Calculated properties

Task: estimate the transition-state theory on r²SCAN+rVV10 (no better than guessing on published processes) result for the initial uptake of RuO4 with no inhibitor on bare TiC(100) versus amorphous SiO2 with 4.1 OH per nm² (precursor supplied at 10 Pa) (remark: this method missed its lab check on sticking probabilities; first steps on ideal surfaces, not a film's selectivity; one patch of a glass that a learned potential made; the limits are for a further step that takes 1 s or no time; the slab has a lower form; this approach missed its lab check on selectivity; uptake on TiC(100) may be too high).
Answer: lower limit of log10(uptake rate on TiC(100) / uptake rate on SiO2) at 150 °C 11.3, lower limit of log10(uptake rate on TiC(100) / uptake rate on SiO2) at 250 °C 10.0, lower limit of log10(uptake rate on TiC(100) / uptake rate on SiO2) at 350 °C 9.1, log10 of the TiC(100)/SiO2 uptake rate ratio, upper limit, at 150 °C 23.4, log10 of the TiC(100)/SiO2 uptake rate ratio, upper limit, at 250 °C 22.0 and log10 of the TiC(100)/SiO2 uptake rate ratio, upper limit, at 350 °C 21.1